1. Zr3NbRh2 [P4/mmm]: DFT-r2SCAN bulk modulus B_0 156 GPa
2. triclinic C15H21N2P [P-1]: r²SCAN+rVV10 convex hull distance ΔE_hull 122 meV atom⁻¹, cohesive energy per atom 4.66 eV per atom, ρ 1.21 g/cm³
3. Sr5As2OS [P4/mmm]: r²SCAN+rVV10 shifted to the HSE06 gap static refractive index n(0) 2.46, ion-clamped dielectric constant 6.06, real refractive index (589 nm) 2.78, long-wavelength birefringence 0.028, optical anisotropy Δn (589 nm) 0.064, direct absorption edge (α = 1 μm⁻¹) 1.84 eV
4. tetragonal Y4Cu3O4S4 [I-42m]: DFT-r2SCAN position of the reflectivity dip 570 nm, dip reflectance 14 %
5. thallium indium sulfide-III: DFT-r2SCAN EFG tensor eigenvalue V_zz for Tl -10.1 ×10²¹ V/m², thallium electric field gradient (EFG) asymmetry parameter 0.00, EFG tensor eigenvalue V_zz for In 1.84 ×10²¹ V/m², indium electric field gradient (EFG) asymmetry parameter 0.00, magnitude of the In quadrupole coupling constant 34.4 MHz, position of the highest-frequency peak in the indium NQR spectrum 5.74 MHz
6. tetragonal CaTiPt2Zn [I-4m2]: DFT-r2SCAN L* value 72, colour parameter a* 5, colour coordinate b* -3, CIELAB chroma C* 6
7. Sr7Re4O19 [C2/m]: DFT-r2SCAN first-order pressure coefficient of the electronic gap -8.5 meV/GPa, theoretical volume deformation potential of the band gap a_V 0.99 eV, theoretical slope of the minimum direct gap vs. ln(V/V_0) 0.71 eV, d ln μ/d ln V of the magnetic moment μ 0.88, bulk modulus 116 GPa
8. SrCoO3 [Pna21]: r²SCAN+U ρ 5.31 g/cm³ [measured: SrCoO3 (perovskite, Pm-3m): density 5.605 g/cm³ (from unit-cell volume)]